{"formula": "ZnIn2Cl4", "sg": "C2/m", "xc": "LDA", "remark": "without LO-TO splitting", "highest Γ-point phonon frequency [1/cm]": 284}